With HSE12s, we obtain for BiInMg2 [P4/mmm] a volume per atom of 25.1 Å3/atom.
Calculations on GaIn2F5 [I4mm] with LDA yield a minimum optical phonon frequency ω_min at the Γ point (imaginary modes negative) of 39.04 cm⁻¹.